DFT results

[DFT-r2SCAN] CoGa5 (I4/mcm): lattice constant a = 6.360 Å, length of lattice vector c = 9.234 Å
[DFT-PBEsol] Co2Pt2Ni3 (C2/m), (100) surface, 8.0 Å film: work function φ = 4.76 eV
[EAM (force field)] Co2PdNi4 (R3m): B0 = 170 GPa
[DFT-PBEsol] SrCaPd4Sn2 (P-6m2), In incorporated on the Sn sublattice (In(Sn)), 1 in 8: near-Fermi-level density of states (DOS, window half-width ≈ 0.4 eV) = 0.481 states/eV per atom
[DFT-r2SCAN] Ca4IrO6 (R-3c), Al incorporated on the Ir sublattice (Al(Ir)), 1 in 4: cell spin magnetic moment = 4 μ_B, highest spin moment of any atom = 0.721 μ_B
[DFT-r2SCAN] MgScAu2 (110) surface (Fm-3m), 7.0 Å film: γ_surf = 1.12 J m⁻²
[MACE-MPA-0 (machine-learned potential)] La3CeCu2O8 (Amm2): GH = 54.66 GPa, E_Hill = 144.7 GPa, largest normal-mode wavenumber at the simulation cell's Brillouin-zone center = 519.3 cm^-1, mixing enthalpy with respect to I4/mmm La2CuO4 and I4/mmm Ce2CuO4 = -55.22 meV/atom, Poisson's ratio (Hill) = 0.324, vL (polycrystal) = 5.561 km s⁻¹
[DFT-PBEsol] ordered PbSe0.8Te0.2 (100) surface (I4/mmm), 8.7 Å film: E_vac − E_VBM = 4.63 eV
[DFT-r2SCAN] Y5Bi4Se (I4/m), neutral Y vacancy (V(Y)) (next to 4 Bi and 2 Se), 30-atom cell, from the pure elements: defect formation energy = 2.38 eV
[DFT-HSE06] Pt5SnSb (P4/mmm), In incorporated on the Sb sublattice (In(Sb)), 1 in 4: near-Fermi-level density of states (DOS, window half-width ≈ 0.4 eV) = 0.236 states/eV per atom
[DFT-r2SCAN] Zn7S3Te4 (Imm2): E_f = -0.69 eV atom⁻¹
[DFT-r2SCAN] calcium peroxide (CaO2), (001)-oriented slab, about 14 Å thick, with Mg for the outermost Ca: EA = 3.25 eV